Calculated properties

With ωB97M-V/SMD//B3LYP-D4, we obtain for the second transition state in the aqueous cleavage of the Si-O bond of Si(CH2NH2)(OH)2-OSiH3 (a cluster model of a low-k film or a silane's monolayer) by F⁻ (3 further explicit waters, etchant at 1 mol/L, associative path; at this point: Si-O breaks) a bond order (Wiberg) of the Si–O linkage to the departing fragment of 0.21, an IAO-derived charge of the silicon center of 1.83 e and a net atomic charge of the leaving O from IAO population analysis of -1.04 e.
Calculations on the reaction O-H* + ZrCp(NMe2)3 → O-Zr(C5H5)(NMe2)2* + HNMe2 (with further changes of bonds; ZrCp(NMe2)3 = (cyclopentadienyl)tris(dimethylamido)zirconium) on amorphous SiO2 with 4.1 OH per nm² (1.45 nm² cell) with rev-vdW-DF2//r2SCAN+rVV10 (remark: not checked against measurements; one patch of a glass that a learned potential made; the gaseous product is hardly bound there; the slab has a lower form) yield a reaction energy before product desorption, relative to the separated reactants of -1.84 eV.
With RPBE on r2SCAN geometries, we obtain for Mo diffusion via vacancies in nickel monoaluminide (NiAl) in Pm-3m (substituting for Ni, as a complex with a vacant Ni site) (remark: not checked against measurements; an upper bound; activation energies built on it missed their lab check) a migration barrier in all three dimensions of 2.42 eV and a highest saddle-point energy for solute jumps, relative to the most stable solute–vacancy pair of 2.42 eV.
Calculations on an In atom (bonded to 6 O; 3.40 Å from the defect) at an O vacancy holding one H (charge +1; as H on metal; the missing O was bonded to 2 Ga and 1 Zn; nearest metals Ga at 1.8 Å, Ga at 2.0 Å, Zn at 2.7 Å, Zn at 2.9 Å and Zn at 3.2 Å) in amorphous InGaZnO<sub>4</sub> quenched at 3 K/ps with LAK on r2SCAN geometries (remark: such values missed their lab check, which had only other elements; a learned potential made the glass) yield a nuclear quadrupole interaction constant C_Q(¹¹⁵In) of -135 MHz.